B2GP-PLYP-D3(BJ)//ωB97X-D3(BJ) gives gaseous TaCl2(OH)⁻ (doublet, rearranged, anion of: dichloro(hydroxo)tantalum) an electronic energy difference E(quartet) − E(doublet) of 0.34 eV.
ωB97M-V//ωB97X-D3(BJ) predicts that gaseous Cr(C2Me2)(CO)4⁺ (doublet, cation of: (2-butyne)tetracarbonylchromium) has an electronic energy difference E(quartet) − E(doublet) of 0.24 eV.